Computed values

Q: What does r²SCAN+rVV10 give for C$_{15}$H$_{18}$N$_4$O$_3$ (space group No. 4)?
A: The electrons per atom (filled shells, N 2p) is 3.1 and the band centre from the valence band top (filled shells, N 2p) is -5.41 eV.

Q: What does r²SCAN+U give for Ni$_3$VO$_8$As (space group No. 12)?
A: The net magnetic moment is 0.00 μB per atom.

Q: What does r²SCAN+U give for RuPtCoO$_6$ (space group No. 163)?
A: The electrons per atom (filled shells, O 2p) is 4.8 and the band centre from the Fermi level (filled shells, O 2p) is -3.82 eV.

Task: estimate the r2SCAN result for Rh$_3$InTe$_5$ (space group No. 10).
Answer: mean Bader basin volume (In) 21.6 Å³, mean Bader basin volume (Rh) 18.8 Å³ and mean Bader basin volume (Te) 26.7 Å³

Task: estimate the r2SCAN result for Eu2Zn(BO3)2 (space group C2/m).
Answer: other spins edge below the valence band top 4.21 eV and other spins edge above the conduction band bottom 0.11 eV

Task: estimate the r2SCAN result for Sn$_{12}$Y$_{20}$C (space group No. 10).
Answer: mean Bader basin volume (Y) 19.3 Å³, mean Bader basin volume (Sn) 42.1 Å³ and mean Bader basin volume (C) 23.2 Å³

Q: What does r2SCAN give for Rh$_3$SrP$_2$ (space group No. 12)?
A: The nearest neighbours (Rh–P) is 2.28 Å and the nearest neighbours (Sr–P) is 3.00 Å.

Task: estimate the r²SCAN+rVV10 result for recoil-free γ-ray resonance absorption by tin-119 in Bi$_3$SnY$_4$ (space group No. 221).
Answer: isomer shift against CaSnO3 or SnO2 (Sn) 1.97 mm/s and quadrupole splitting (Sn) 0.00 mm/s

Q: What does r2SCAN give for Ca2Ir5B4 (space group Fmmm)?
A: The interband ε2 (0.5 eV) is 17, the interband ε2 (0.75 eV) is 12, the interband ε2 (1 eV) is 15, the interband ε2 (1.25 eV) is 19, the interband ε2 (1.5 eV) is 26 and the interband ε2 (2 eV) is 15.

Q: What does r2SCAN give for Al$_6$Ga$_{12}$Mo (space group No. 148)?
A: The unscreened plasma energy of free electrons is 4.69 eV, the least unscreened plasma energy over polarisations is 4.51 eV, the lowest plasmon is 14.65 eV, the plasmonic quality −ε1/ε2 at 633 nm is 0.44, the sunlight absorbed by an opaque piece is 27 % and the daylight through a 10 nm film is 11 %.

Task: estimate the r2SCAN result for LiNdP4N8 (space group Pnma).
Answer: electrons per atom (filled shells, Nd 5d) 1.3, band centre from the valence band top (filled shells, Nd 5d) -3.02 eV, electrons per atom (filled shells, P 3p) 1.4, band centre from the valence band top (filled shells, P 3p) -6.89 eV, electrons per atom (filled shells, N 2p) 4.4 and band centre from the valence band top (filled shells, N 2p) -3.51 eV

Q: What does r2SCAN give for GaPt$_2$ (space group No. 194)?
A: The resistivity times mean free path along worst axis is 30.6 ×10⁻¹⁶ Ω m².

Task: estimate the r2SCAN result for SrBi6O4(PO4)4 (space group P-1).
Answer: mean electron effective mass 1.70 electron masses

Q: What does r²SCAN+rVV10 give for In$_2$I$_2$Br (space group No. 1)?
A: The mean Bader basin volume (In) is 30.0 Å³, the mean Bader basin volume (I) is 49.6 Å³ and the mean Bader basin volume (Br) is 38.7 Å³.

Task: estimate the r²SCAN+rVV10 result for ZnY$_5$Te$_4$ (space group No. 87).
Answer: wavelength (dip in reflectance) 450 nm and reflectance (dip in reflectance) 25 %

Task: estimate the r²SCAN+rVV10 result for Tl4Bi3SbSe8 (space group R-3m).
Answer: energy above hull 2 meV/atom, cohesive energy 3.07 eV/atom, density 7.82 g/cm³ and formation energy with spin-orbit coupling -0.389 eV/atom